DFT results

1. Ga2Sc3N5 [Immm], (010) facet, film thickness 8.9 Å: MACE-MPA-0 (machine-learned potential) E_surf 1.02 J/m²
2. In5MnCa [P4/mmm], neutral In vacancy (VIn) (11-fold site), 28-atom host supercell: DFT (LDA) density of states within about 0.4 eV of the Fermi energy 0.580 states/eV per atom, spin polarization near E_F 0.92 %, net magnetic moment of the simulation cell (spin only) 0.308 μ_B, maximum site-projected spin moment 3.558 μ_B
3. ReOCl4 [I4], P substituting for O, 1 in 5: r²SCAN+rVV10 net magnetic moment of the simulation cell (spin only) 4 μ_B, maximum site-projected spin moment 0.378 μ_B
4. CsHgBrI2 [P21/m]: DFT-HSE06 heat of formation -1.09 eV/atom
5. 1T-VS2 [P-3m1], Ti on the vanadium site (Ti_{V}), 1-in-9 replacement: BEEF-vdW density of states within about 0.4 eV of the Fermi energy 0.592 states/eV per atom, spin polarization near E_F 25.90 %, net magnetic moment of the simulation cell (spin only) 6.177 μ_B, maximum site-projected spin moment 0.797 μ_B
6. W5Al2 [R-3m]: PET-OMat-S (machine-learned potential) heat of formation 0.07 eV/atom
7. V2Ca2O7 [C2/m], (110) facet, film thickness 5.6 Å: PBEsol+U (remark: doubtful: it includes the strain energy of another functional's geometry) E_surf 0.69 J/m²
8. Ge2Si5C [Amm2], neutral O interstitial (O_{i}), relative to the pure elements, supercell of 32 atoms: DFT (LDA) (remark: doubtful: it includes the strain energy of another functional's geometry) E_form -3.72 eV
9. Mn2Ti7 [C2/m], (001) facet, film thickness 17.9 Å: DFT-r2SCAN density of states within about 0.2 eV of the Fermi energy 1.093 states/eV per atom
10. Fe2WMo5S8 [P1]: DFT-PBEsol net magnetic moment μ 0.43 μB per atom
11. CoPt3 [Pm-3m], Ti substituting for Co, 25% Ti: DFT-PBEsol density of states within about 0.4 eV of the Fermi energy 1.258 states/eV per atom, spin polarization near E_F -40.78 %, net magnetic moment of the simulation cell (spin only) 8.932 μ_B, maximum site-projected spin moment 2.041 μ_B
12. FeAlSi [I4mm], neutral Si vacancy, 27-atom cell: DFT (LDA) density of states within about 0.4 eV of the Fermi energy 0.344 states/eV per atom, spin polarization near E_F 30.48 %, net magnetic moment of the simulation cell (spin only) 4.997 μ_B, maximum site-projected spin moment 0.718 μ_B
13. InSbSe2 [R-3m], (10-10) surface, 9.6 Å film: DFT-HSE06 ionization energy 4.45 eV
14. Co2ZrY [P4/mmm], (110) facet, film thickness 9.0 Å: DFT-r2SCAN WF 3.64 eV
15. pyrochlore Ir2Lu2O7, N on the O site (NO) (next to 4 Lu), 1-in-28 replacement: GAM energy of substitution 5.12 eV
16. B2 AlRu [Pm-3m], Li on the Al site (LiAl), 1-in-16 replacement: DFT-PBEsol density of states within about 0.4 eV of the Fermi energy 0.822 states/eV per atom